DFT results

alpha-lead(II) oxide in P4/nmm, +0.8% uniaxial strain along [100] by rVV10 => E_strained − E_unstrained 0.014 meV per atom, applied uniaxial stress (σ > 0 for tension) 0.028 GPa